r2SCAN run on TiZr₂C₃ (P3̄m1) finished: K0 = 237 GPa
r2SCAN run on Mn₃Th₂Si (R3̄m) finished: K0 = 68 GPa
r²SCAN+U run on Fe₂Cu₂Ca₄O₉ (Pmc2₁) finished: K0 = 134 GPa
r²SCAN+U run on Mn₄GaGeW₂O₁₂ (P1̄) finished: K0 = 205 GPa
r²SCAN+U run on Sn₂Sc₄Fe₄Cu₈O₂₁ (P1) finished: K0 = 160 GPa
r2SCAN run on W₃Ta₄Ti₃B₈C₄N₂ (P6̄m2) finished: K0 = 319 GPa
r2SCAN run on NiCrV₂ (P4₂/mmc) finished: K0 = 186 GPa
r2SCAN run on Sn₂Ru₄TaLu (P4/mmm) finished: K0 = 208 GPa
r2SCAN run on CuFeGe (Pbcm) finished: K0 = 120 GPa
r2SCAN run on Al₂Pt₅La (I4/mmm) finished: K0 = 166 GPa
r2SCAN run on VCr₆MnTe₁₂ (P312) finished: K0 = 45 GPa
r²SCAN+rVV10 run on VMgSe₂ (Pmma) finished: K0 = 77 GPa
r2SCAN run on W₂Ta₂TiB₄C₃ (P6̄m2) finished: K0 = 329 GPa
r2SCAN run on Ni₃ScB (Pm3̄m) finished: K0 = 179 GPa
r²SCAN+U run on FeLi₂O₃ (Cmc2₁) finished: K0 = 74 GPa
r²SCAN+U run on Mo₇Ni₃O₂₀ (Cmmm) finished: K0 = 207 GPa
PBEsol run on NiTi₅Sb₂ (I4/mcm) finished: K0 = 133 GPa
r2SCAN run on LuFe (Cmcm) finished: K0 = 67 GPa
r2SCAN run on AlCo₃ (P4/mmm) finished: K0 = 186 GPa
r²SCAN+rVV10 run on CrNiF₆ (R3̄) finished: K0 = 52 GPa
r2SCAN run on TaTiCuO₅ (P2₁/c) finished: K0 = 74 GPa
r²SCAN+rVV10 run on Pd₂CuF₆ (P2₁/c) finished: K0 = 71 GPa
r2SCAN run on SrCa4O5 (I4/m) finished: K0 = 111 GPa
r²SCAN+U run on RuCrMg₂O₆ (R3) finished: K0 = 197 GPa